N_O near the a-Al2O3/a-InGa3Zn2O8 interface, at a depth of 0.7 Å in amorphous Al2O3 from interface 1, 3-fold coordinated by Al | TASK (remark: one site in one model; the glass itself may hold the carrier; includes a wider rearrangement of the stack; not converged with the cell's size; the same calculation in HSE06 missed its lab check) | transition level above valence band of amorphous InGa3Zn2O8 (+1/0) 0.77 eV